r2SCAN gives Zn$_3$Al$_2$S$_6$ (R3) a highest longitudinal piezoelectric constant e of 0.14 C m⁻², a maximum longitudinal piezoelectric coefficient d$_{33}$* of 2.3 pC/N, a maximum piezoelectric strain constant in shear of 4.7 pC/N, an absolute value of the hydrostatic piezoelectric charge coefficient of 1.1 pC/N, a maximum g$_{33}$ over all directions of 33.2 mV m/N and a maximum thickness-mode electromechanical coupling coefficient k_t² of 0.3 %. r2SCAN predicts that half-Heusler TbNiSb (F-43m) has a highest longitudinal piezoelectric constant e of 0.42 C m⁻², a maximum longitudinal piezoelectric coefficient d$_{33}$* of 4.2 pC/N, a maximum piezoelectric strain constant in shear of 7.2 pC/N, an absolute value of the hydrostatic piezoelectric charge coefficient of 0.0 pC/N, a maximum g$_{33}$ over all directions of 23.2 mV m/N and a maximum thickness-mode electromechanical coupling coefficient k_t² of 0.6 %.